First-principles data

At the r²SCAN on r²SCAN+rVV10 geometries level, a surface O atom (bonded to Ti; accepting an H bond from N, accepting 2 H bonds from O; 0.2 Å below the adsorbate-free surface's top heavy atom) beside reacted HNMe2 (turned into C2H8N (with H from the slab, with no bond to the surface)) on hydroxylated anatase TiO2(001) slab with 4.7 terminally bound OH per nm² of surface (θ = 0.78 nm⁻²) (remark: the real surface's full reconstruction is left out; other products may be lower) shows an O Bader charge (ground state) of -1.11 e and a final-state Bader charge of O, including the core-hole charge of -0.69 e.